4H-carborundum, pair made of substitutional beryllium on the silicon site and substitutional vanadium on the silicon site, 4H polytype, charge -2, spin 1/2, on the hexagonal site of Si and the quasi-cubic site of Si, about Cs symmetry, nucleus: C with 3 Si at 1.85 to 1.88 Å and 1 V at 1.98 Å, 1.98 Å from the atom with the most spin, mean of 2 alike
functional: DD-PBE0 on HSE06 geometries
A_iso(¹³C): -14.0 MHz
axial component b of the carbon-13 hyperfine tensor (A∥ = a + 2b): 1.06 MHz
atomic spin population (Voronoi partitioning): -0.004 electrons